| crystal | space group | method | energy offset between the first and second valence bands [eV] |
|---|---|---|---|
| C5H12MgN2O9 | No. 2 | r2SCAN+rVV10 | 0.32 |
| CuC8H16S4Br | No. 79 | r2SCAN+rVV10 | 0.68 |
| Rb2In2Te6O16 | No. 2 | r2SCAN | 0.01 |
| ThSrLi2Se4 | No. 10 | r2SCAN+rVV10 | 0.23 |
| BaKAsS3 | No. 14 | r2SCAN+rVV10 | 0.00 |
| Pb3CrO6 | Cmc21 | r2SCAN+rVV10 | 0.13 |
| BeCoFeV | No. 216 | r2SCAN | 0.00 |
| Ag3PdCl7 | Cm | r2SCAN+rVV10 | 0.02 |
| K2TlSc3F12 | R-3m | r2SCAN | 1.48 |
| Al2SeO6 | No. 58 | r2SCAN | 0.41 |
| C14H9IN2 | No. 2 | r2SCAN+rVV10 | 0.03 |
| Ga3K2 | No. 139 | r2SCAN | 0.27 |
| HgK4P2 | No. 166 | r2SCAN+rVV10 | 0.00 |
| Mo2ScKO8 | No. 164 | r2SCAN | 0.01 |
| MgGeB2O6 | No. 15 | r2SCAN | 0.57 |
| VScO4 | No. 63 | r2SCAN | 0.00 |
| MgNdCsTe3 | No. 63 | r2SCAN+rVV10 | 0.00 |
| C18H18ClN3O4 | P1 | r2SCAN+rVV10 | 0.08 |
| InAgBaP2 | No. 12 | r2SCAN+rVV10 | 0.48 |
| K2H2Se | No. 15 | r2SCAN | 0.00 |
| U3K2Te4O18 | No. 2 | r2SCAN | 0.08 |
| FrICl6 | No. 166 | r2SCAN+rVV10 | 0.23 |
| Zn2La2O5 | No. 62 | r2SCAN | 0.00 |
| AlH2P3O10 | No. 14 | r2SCAN | 0.00 |